Ta [P42/mnm, No. 136], migration of the ruthenium interstitial by RPBE on r²SCAN geometries (remark: not checked against measurements; activation energies built on it missed their lab check) -> migration energy along [001] 1.19 eV, activation energy for migration in three dimensions 1.23 eV
cubic diamond (C), silicon–vacancy pair moving on the carbon sublattice, path: the lowest for long-range travel, charge -2 by DFT-HSE06 -> activation energy for migration 8.12 eV
CaAl2 [Fd-3m, No. 227], calcium-site vacancy by DFT-r2SCAN (remark: this method missed its lab check on diffusion in compounds) -> activation energy for migration 0.68 eV, activation enthalpy of diffusion, ΔHf + ΔHm, at stoichiometry and 300 °C 2.14 eV
Si monovacancy on the Si termination of FeB-type TiSi(100), non-reconstructed surface, lowest-γ termination by DFT-PBEsol (remark: the same calculation in r2SCAN missed its lab check on pure metals' adatoms; its lowest form is 2 × Si vacancy plus Si adatom; uses lower magnetic states in which it wasn't relaxed; this ideal face wouldn't be stable in equilibrium) -> Em (⊥ [010]) 0.99 eV, saddle-point energy for hopping across [010], referenced to the unreconstructed defect 0.92 eV